Simulation summary

r2SCAN meta-GGA predicts that LaCuAs₂ (P4/nmm, No. 129) has a principal EFG component V_zz at the La site of -0.40 ×10²¹ V/m², a η of the EFG at La of 0.00, a La NQCC (absolute value) of 2.00 MHz, a highest pure quadrupole resonance frequency of lanthanum of 0.429 MHz, a principal EFG component V_zz at the Cu site of 0.88 ×10²¹ V/m² and a η of the EFG at Cu of 0.00. r2SCAN meta-GGA predicts that Ti₂AlN (R3m, No. 160) has a color coordinate L* of 75, a CIE a* of -1, a b* value of -1 and a C* of 2.